First-principles data

| Compound | Symmetry | Case | Functional | Remark | Result |
|---|---|---|---|---|---|
| BiZnNbO6 | P-42_1m | - | DFT-r2SCAN | - | enthalpy of formation -1.8 eV per atom |
| YBiO4 | P2/c | - | derived from HSE06, and from the study of self-trapping (r²SCAN, with the carrier's self-interaction removed), with any spin-orbit correction | - | calculated separation of the self-trapped hole level from the CBM (any SOC correction included in the gap) 1.22 eV |
| YMoS3 | R-3 | neutral Mo vacancy | DFT-r2SCAN | - | vacancy-induced Δμ_tot 0.00 μB |
| Ti3WO9 | C2 | - | r²SCAN+U | - | net magnetization 0.0 μB per atom |
| Li2Cd2PCl3 | P-4m2 | - | r²SCAN+rVV10 | - | volume 23 A^3/atom |
| YTiNbO6 | P21/c | - | DFT-HSE06 | - | calculated bandgap 5.0 eV |
| CaAl3 | R-3m | - | DFT-r2SCAN | - | enthalpy of formation -0.3 eV per atom |
| Ba3CrN3 | P6_3/m | (11-22) surface, ISPIN = 1 | DFT-r2SCAN | - | specific surface energy 0.6 J/m^2 |
| K2MoO3(SO4) | Cc | - | DFT-r2SCAN | - | enthalpy of formation -2.0 eV per atom |
| ZnAl2SiAs4 | I-4 | - | DFT-HSE06 | - | net magnetization 0.0 μB per atom |
| Mg26SiSe27 | F-43m | - | HSEsol | - | enthalpy of formation -1.3 eV per atom |
| RbW18Mo8Bi4 | P4/mmm | - | DFT-r2SCAN | - | mass density 14.13 g cm⁻³; formation energy with respect to competing phases 75 meV atom⁻¹; atomisation energy per atom 6.36 eV per atom; Fermi-level density of states 0.36 per eV per atom |
| Hf3ZnC2 | P6_3/mmc | - | DFT-r2SCAN | - | enthalpy of formation -0.7 eV per atom |
| Zr4BN | Cmmm | - | DFT-r2SCAN | - | net magnetization 0.0 μB per atom |
| K2Dy2Cu4Sc2S9 | C2/m | - | DFT-r2SCAN | - | bulk elastic modulus 65 GPa |
| CoNi | P-6m2 | - | DFT-r2SCAN | - | weighted surface energy γ̄ (Wulff shape) 2.45 J/m^2; percentage area of the main crystallographic form in the equilibrium habit 33 %; equilibrium morphology flatness 1.01; elongation ratio of the Wulff shape 1; particle sphericity from the Wulff construction 0.95; formation energy of a 5 nm nanoparticle 0.212 eV per atom |
| Co23B6 | Fm-3m | - | DFT-r2SCAN | - | bulk elastic modulus 232 GPa |
| CrB-type PrNi | - | (010) surface, ISPIN = 1 | DFT-r2SCAN | - | specific surface energy 0.7 J/m^2 |
| AlSi2S | P-3m1 | - | DFT-HSE06 | - | volume 22 A^3/atom |
| NiAs-type RhTe | - | (11-20) surface | r²SCAN+rVV10 | - | specific surface energy 0.7 J/m^2 |
| Sn3VMo3SbO16 | Pm | - | DFT-r2SCAN | - | net magnetization 0.0 μB per atom |
| Cs2Pt4Ge3Si | Cmcm | - | DFT-r2SCAN | - | calculated bandgap 0.0 eV |
| Ba6ZnSnO2 | Imm2 | - | DFT-r2SCAN | - | enthalpy of formation -1.4 eV per atom |
| RuSn2H6 | Fm-3m | - | r²SCAN+rVV10 | - | calculated bandgap 0.6 eV |
| Os4ZnAl6Si | P1 | - | DFT-r2SCAN | - | mass density 10.32 g cm⁻³; atomisation energy per atom 5.53 eV per atom |
| Lu14Si14O47 | P1 | - | DFT-r2SCAN | - | mass density 6.19 g cm⁻³; formation energy with respect to competing phases 37 meV atom⁻¹; atomisation energy per atom 6.84 eV per atom |
| NaGdRu3Si2As | P4/nmm | - | DFT-r2SCAN | the magnetic order is undecided | net magnetization 0.9 μB per atom |
| Th5InAs4 | R-3m | - | DFT-r2SCAN | - | net magnetization 0.0 μB per atom |
| CaTh2N3F | Cmcm | (001) surface | r²SCAN+rVV10 | the crystal distorts in a learned potential | electron affinity χ from a semilocal functional 2.05 eV; ionization potential (semilocal DFT) 3.45 eV |
| M′-NdTaO4 | - | - | DFT-PBEsol | 4f moments left out | net magnetization 0.0 μB per atom |
| Li4CuGa2SbS8 | Pmn2_1 | (130) surface | r²SCAN+rVV10 | perhaps lowered by a distortion | specific surface energy 0.5 J/m^2 |
| Zn9Mn9N17 | P3m1 | - | DFT-r2SCAN | - | volume 10 A^3/atom |